First-principles data

We ran PBEsol on Al5PtPd2 [I4/mmm, tetragonal] (using the Al5PtNi2 cell parameters) and found that its density of states N(E) averaged over approximately E_F ± 0.2 eV is 0.201 states/eV per atom, its shear modulus (VRH average) is 88.38 GPa, its VRH Young's modulus is 234.6 GPa, its elastic constant C11 is 325.4 GPa, its elastic constant C12 is 173.1 GPa and its elastic constant C13 is 189.6 GPa.
We ran HSE06 on TaCo2 [Fd-3m, cubic] (spin-restricted) and found that its density of states N(E) averaged over approximately E_F ± 0.2 eV is 0.691 states/eV per atom.
We ran LDA on V2CrRuN4 [P3m1, trigonal] (-3.6% uniaxial deformation along [1-100]) and found that its density of states N(E) averaged over approximately E_F ± 0.2 eV is 0.605 states/eV per atom.
When ZrTaTi6 [Amm2] is calculated with HSEsol, the density of states N(E) averaged over approximately E_F ± 0.2 eV is 0.594 states/eV per atom.